Calculations on m-lithium manganese(III) oxide (ion: Li, by: vacancy, directions: 1) with a learned potential (on structures that it relaxed and DFT didn't) yield a migration barrier for Li by vacancies along the easiest path, by a learned potential of 0.54 eV.
With a learned potential (on structures that it relaxed and DFT didn't), we obtain for 2H-LiTaS2 (P6_3/mmc, no. 194) (ion: Li, by: vacancy, directions: 1) a migration barrier for Li by vacancies along the easiest path, by a learned potential of 0.69 eV.